DFT results

Q: What does hybrid DFT (HSE06) give for Li3Sc(BO3)2 (P1)?
A: The electronic permittivity is 2.86, the lowest optical vibration at Γ is 126 cm⁻¹, the highest vibration at Γ, with the longitudinal shift is 1428 cm⁻¹ and the polar coupling factor 1/ε∞ − 1/ε0 is 0.258.